{"compound": "clean Ru(0001) surface", "system": "full inhibitor layer of methanesulfonic acid (bound by MeSO3H → CH3SO3* + ½ H2), grafting density 5.7 molecules/nm², 1.57 nm² simulation cell", "method": "RPBE//r2SCAN+rVV10", "remark": "r2SCAN+rVV10 missed its lab check on layers' densities and losses", "average energy change of the reaction per molecule [eV]": -0.15, "reaction energy for re-adsorption of the most weakly bound molecule [eV]": 1.00}